First-principles data

[r²SCAN+rVV10] MgNNa (space group R3m), (0001) surface (remark: may be polar): surface formation energy = 0.57 J m-2
[r²SCAN] kotulskite (palladium monotelluride): electrical resistivity of a square nanowire 8 nm wide at 300 K (r2SCAN) = 32.4 μΩ·cm
[r²SCAN] CaMgN4Zn4 (space group P-3m1): shear modulus μ = 75 GPa, E = 191 GPa
[r²SCAN] Li4Ta3NbO12 (space group R3): r2SCAN electronic dielectric constant = 4.72